Simulation summary

At the PBEsol level, the Ta-Fe-Rh compound Ta3FeRh2 (space group P4/mmm, #123) shows a volume of 14.8 Å³ per atom.
At the MACE-MPA-0 (machine-learned potential) level, TlCdSbCl6 (space group P312, #149) shows an E_form of -1.13 eV atom⁻¹.
At the PET-OMat-S (machine-learned potential) level, the Mg-Co-Zn compound Mg2CoZn3 (space group R-3m, #166) shows an elastic constant C44 of 47.83 GPa, a Voigt-Reuss-Hill Poisson ratio ν_VRH of 0.261, an aggregate compressional wave velocity V_P of 5.043 km s⁻¹, a polycrystalline transverse sound velocity of 2.868 km s⁻¹ and a θ_D^el of 381.6 K.
At the r2SCAN+rVV10 level, SrCaPbSnO6 (space group Pc, #7) shows a conduction-band effective mass of 0.47 m_e.
According to r2SCAN, CuGeF6 (space group P-1) has a magnetization M of 0.12 Bohr magnetons per atom.
According to r2SCAN, Mg2SSe (space group I-42d, #122) has an ε(0) of 6.5.
According to HSE06, Ba2Au3Pb (space group Pmm2) (remark: without LO-TO splitting) has a highest optical phonon frequency at Γ of 124 cm⁻¹.
At the PBEsol level, LiCa2SbO (space group P4/mmm) shows an E_form of -1.77 eV atom⁻¹.